Simulation summary

We ran r2SCAN-D4//ωB97X-D3(BJ) on gaseous CF4 (name: carbon tetrafluoride) (remark: not checked against measurements) and found that its adiabatic ionization energy (the cation is in loosely held pieces) is 14.31 eV. We ran PBE0-D3(BJ)//ωB97X-D3(BJ) on gaseous BBrI2 (name: bromodiiodoborane) (remark: not checked against measurements) and found that its adiabatic ionization energy (the cation is rearranged) is 9.15 eV, its vertical electron affinity is 0.87 eV, its adiabatic electron affinity is 1.26 eV and its anion vertical detachment energy is 2.05 eV. We ran ωB97M-V//ωB97X-D3(BJ) on gaseous Zr(OMe)2(SMe) (name: (methanethiolato)dimethoxozirconium) (remark: not checked against measurements) and found that its adiabatic ionization energy is 6.03 eV. We ran B2GP-PLYP-D3(BJ)//ωB97X-D3(BJ) on gaseous MoO3 (name: molybdenum trioxide) (remark: this method's mean absolute error is over its lab check's limit) and found that its adiabatic ionization energy is 11.19 eV. When gaseous AlCl2(NHMe2) (name: dichloro(dimethylamine)aluminium) is calculated with ωB97M-V//ωB97X-D3(BJ) (remark: not checked against measurements), the adiabatic ionization energy is 5.73 eV. We ran B2GP-PLYP-D3(BJ)//ωB97X-D3(BJ) on gaseous BH2(NHtBu) (name: (tert-butylamino)borane) (remark: not checked against measurements) and found that its adiabatic ionization energy is 9.29 eV. We ran r2SCAN-D4//ωB97X-D3(BJ) on gaseous C2F3Cl (name: chlorotrifluoroethylene) and found that its adiabatic ionization energy is 9.28 eV. We ran ωB97M-V//ωB97X-D3(BJ) on gaseous CoF4 (name: cobalt tetrafluoride) (remark: not checked against measurements; the double hybrid and the other functionals disagree; a ground state's spin is unsure) and found that its adiabatic ionization energy is 14.16 eV. We ran PBE0-D3(BJ)//ωB97X-D3(BJ) on gaseous MnI3 (name: manganese triiodide) (remark: not checked against measurements) and found that its adiabatic ionization energy (the cation is rearranged) is 8.54 eV and its adiabatic electron affinity is 4.38 eV. When gaseous BMe(OSiH3) (name: methyl(siloxo)boron) is calculated with ωB97M-V//ωB97X-D3(BJ) (remark: not checked against measurements), the adiabatic ionization energy is 5.40 eV. When gaseous LaBr (name: lanthanum monobromide) is calculated with CCSD(T)//ωB97X-D3(BJ) (remark: not checked against measurements; a ground state's spin is unsure), the adiabatic ionization energy is 5.74 eV, the vertical electron affinity is 1.04 eV and the adiabatic electron affinity is 1.13 eV. When gaseous PbOF (name: fluorooxolead) is calculated with PBE0-D3(BJ)//ωB97X-D3(BJ) (remark: not checked against measurements; a ground state's spin is unsure), the adiabatic ionization energy is 9.87 eV. When gaseous Zn(OMe) (name: methoxozinc) is calculated with PBE0-D3(BJ)//ωB97X-D3(BJ) (remark: not checked against measurements; the ion is at best metastable), the adiabatic ionization energy is 8.42 eV. We ran PBE0-D3(BJ)//ωB97X-D3(BJ) on gaseous CoI (name: cobalt monoiodide) (remark: not checked against measurements; an electronic state is unsure) and found that its adiabatic ionization energy is 8.12 eV. We ran ωB97M-V//ωB97X-D3(BJ) on gaseous CHF2CF2CHF (remark: not checked against measurements) and found that its adiabatic ionization energy is 9.10 eV. When gaseous Rh(CO)2(NO) (name: dicarbonyl(nitrosyl)rhodium) is calculated with ωB97M-V//ωB97X-D3(BJ) (remark: not checked against measurements; unsure, as CCSD(T) disagrees), the adiabatic ionization energy is 7.91 eV.